DFT results

Crystal; Symmetry; Method; Remark; Formation energy [eV/atom]; expt.
Ta2O5; Cmmm; PBEsol; doubtful: it includes the strain energy of another functional's geometry; -2.84; Ta2O5 (phase not stated): formation enthalpy -488.8 kcal/mol (298 K, combustion calorimetry)
Sn4GeSeTe4; R3m; PW91; -; -0.31; -